formula; symmetry; case; theory; remark; result
AuMgBa; P4/nmm, no. 129; -; PBEsol; -; lowest ω_opt(Γ) (< 0 if imaginary) 48.44 1/cm
Ca₂TeF₂; I4/mmm, no. 139; -; HSE06; -; "theoretical width of the largest electronic gap close to EF 2.257 eV; theoretical highest occupied to lowest unoccupied eigenvalue gap 2.257 eV"
RhTi₂N; R-3m, no. 166; -; PBEsol; -; lowest ω_opt(Γ) (< 0 if imaginary) 111.4 1/cm
Ru₃MoTi₄; P4/mmm, no. 123; -; r2SCAN+D3(BJ); -; N(E) within ~0.4 eV of EF 0.537 states/eV per atom
In₄SbSe₃; I4/mmm, no. 139; -; PET-MAD-S 1.6 (machine-learned potential); -; "elastic constant C44 23.68 GPa; Hill-averaged Poisson ratio 0.286; aggregate compressional wave velocity VP 3.763 km/s; transverse elastic wave velocity in the polycrystal 2.059 km/s; Debye temperature (elastic) 231.4 K"
hexagonal YH3O3; P63/m; (0001) surface, 8.7 Å film; LDA; -; theoretical minimum direct energy gap 4.399 eV
TiRh5; Cmmm; (100) surface, 3.8 Å film; BLYP; -; work function φ 4.48 eV
AlAg₅; -; film with its surfaces parallel to the (10-10) planes, approximately 9 Å in thickness, {11-20}-oriented in the parent hexagonal frame, gold in place of the outermost silver; LDA; -; work function φ 5.24 eV
(10-10) SrSiV₂O₈ surface; P-3, no. 147; 4.6 Å thick; r2SCAN; -; E_vac − E_VBM 7.60 eV
AlAuTi; -; film with its surfaces parallel to the (11-20) planes, approximately 11 Å thick; v2-sregTM; -; N(E) within ~0.2 eV of EF 1.036 states/eV per atom
Al₈CoHf₂; P4/mmm, no. 123; Ti incorporated on the Hf sublattice, sublattice concentration 1/8; PBEsol; -; N(E) within ~0.4 eV of EF 0.397 states/eV per atom
NbCuO₃; P-1, no. 2; -; BEEF-vdW; doubtful; hole effective mass (harmonic mean over directions) 1.551 m₀
(010) NiPdGe₂ surface; P2₁/m, no. 11; 5.3 Å thick; PBEsol; -; work function φ 4.49 eV
NiMgSi; P4/nmm, no. 129; Al incorporated on the Ni sublattice, sublattice concentration 1/8; LDA; -; N(E) within ~0.4 eV of EF 0.458 states/eV per atom
strontium trisulfide; -; film with its surfaces parallel to the (100) planes, thickness ~13 Å, Te replacing the outermost S atoms; sX-LDA; -; electron affinity (EA) 4.03 eV
ordered Rb₀.₅Li₀.₅Br; Immm, no. 71; -; r2SCAN+D3(BJ); doubtful; hole effective mass (harmonic mean over directions) 1.152 m₀
(110) CrMo₂W surface; P4mm, no. 99; 4.3 Å thick; HLE17; -; work function φ 4.91 eV
RuGeSi; P4/nmm; (001) surface, 10.7 Å film; HSE06; doubtful: it includes the strain energy of another functional's geometry; specific surface energy 1.19 J m-2
SnMoSe3Te; Pm; sheet, 1 layer; HSE12s; -; theoretical band-gap energy 0.00 eV
ordered AlP₀.₅As₀.₅; P3m1, no. 156; -; TASK; -; "theoretical width of the largest electronic gap close to EF 2.693 eV; theoretical highest occupied to lowest unoccupied eigenvalue gap 2.693 eV"
HgTeSe₂; C2/m, no. 12; -; HSE06+D3(BJ); -; "theoretical width of the largest electronic gap close to EF 0.930 eV; theoretical highest occupied to lowest unoccupied eigenvalue gap 0.930 eV"
CdZn5Te6; P3m1; Al substituting for Zn (site 4 of 5), 1 in 15; HSE06; -; "theoretical width of the largest electronic gap close to EF 1.546 eV; theoretical highest occupied to lowest unoccupied eigenvalue gap 0.000 eV"
avogadrite (potassium borofluoride); -; (100)-oriented surface, 4.3 Å thick; HSE06; -; "average nearest-neighbor distance 1.616 Å; slab thickness d between the centres of the outermost atoms 3.647 Å; shortest interatomic distance 1.385 Å"
Cr₈V; I4/mmm, no. 139; -; r2SCAN; -; "a-axis length 8.531 Å; unit-cell parameter c 2.844 Å; crystal density 7.491 g cm⁻³; average nearest-neighbor distance 2.441 Å; average distance between Cr and its 8 nearest neighbours 2.460 Å"
Al₄Ni₂ScCa; Amm2, no. 38; -; HSE06; -; theoretical band-gap energy 0.00 eV
BiSbTe₃; Pmn2₁, no. 31; isolated sheet, 2-layer; r2SCAN+D3(BJ); doubtful; hole effective mass (harmonic mean over directions) 0.564 m₀
Hf4PdCu; P4/mmm; (110) surface, 9.0 Å film; PET-MAD-S 1.6 (machine-learned potential); -; specific surface energy 2.03 J m-2
Sc₄CSb₂; I4/mmm, no. 139; Sn incorporated on the Sb sublattice, sublattice concentration 1/10; PET-OMAD-S (machine-learned potential); -; ΔE_sub 0.36 eV
Ag₄TeO₄S; P2₁3, no. 198; As incorporated on the S sublattice, sublattice concentration 1/4; r2SCAN; -; ΔE_sub 1.83 eV
VTi₄ZrN₆; P1, no. 1; -; vdW-DF-cx; -; N(E) within ~0.4 eV of EF 0.445 states/eV per atom
Cu₄Si₂Se₅S; Cm, no. 8; -; SCAN0; -; theoretical band-gap energy 2.72 eV
BeCu2I4; I-42m; (101) surface, 21.0 Å film; SG4; -; electron affinity (EA) 2.85 eV